Computed values

* thermal atomic layer deposition of NiSi on the Ni/Si-terminated (111) surface of NiSi by sequential exposure to Ni(tmeda)Cl₂ and SiH₂I₂, doses: 10 Pa for 2 s then 100 Pa for 10 s, with 5 s purges, tmeda: tetramethylethylenediamine: a mean-field microkinetic model on optB88-vdW//rev-vdW-DF2 (worse than guessing on published processes) (remark: this model missed its lab check; growth from the precursor alone may be false; the model has no sink for the precursor's carbon, so any that stays limits growth; some by-products' volatility is assumed; no growth of NiSi; that may be false, as this functional puts deposition too far uphill; not yet steady) net Ni growth per cycle at 100 °C 0.016 atoms/nm², net Si growth per cycle at 100 °C 0.0079 atoms/nm²
* thermal ALD of Ni2Si on Ni-terminated δ-Ni2Si(100) (axes b < a < c) from Ni(Me-amd)2, then SiCl4, then H2, doses: 10 Pa for 2 s then 100 Pa for 10 s then 100 Pa for 10 s, with 5 s purges, Me-amd: N,N'-dimethylacetamidinate: a mean-field microkinetic model on r²SCAN+rVV10//rev-vdW-DF2 (worse than guessing on published processes) (remark: this model missed its lab check; growth from the precursor alone may be false; the precursor already loosens a ligand as it lands; the model has no sink for the precursor's carbon, so any that stays limits growth; unlimited, CVD-like growth from an endless supply of gas, off the film's composition, with solid C favoured) net Ni growth per cycle at 400 °C 130000 atoms/nm², net Si growth per cycle at 400 °C 1.8 atoms/nm²
* thermal atomic layer deposition of NiSi₂ by sequential exposure of the Si-terminated NiSi₂(111) surface to Ni(Me-amd)2 and SiH₃N(CH₃)₂, doses: 10 Pa for 2 s then 100 Pa for 10 s, with 5 s purges, Me-amd: N,N'-dimethylacetamidinate: a mean-field microkinetic model on optB88-vdW//rev-vdW-DF2 (worse than guessing on published processes) (remark: this model missed its lab check; growth from the precursor alone may be false; the precursor already loosens a ligand as it lands; the model has no sink for the precursor's carbon, so any that stays limits growth; saturation is unsure, as dense layers rebuild the surface; unlimited, CVD-like growth from an endless supply of gas, with solid C favoured; the amount may depend on the film's assumed reach) net Ni growth per cycle at 300 °C 40 atoms/nm², net Si growth per cycle at 300 °C 80 atoms/nm², net Ni growth per cycle at 400 °C 58 atoms/nm², net Si growth per cycle at 400 °C 120 atoms/nm²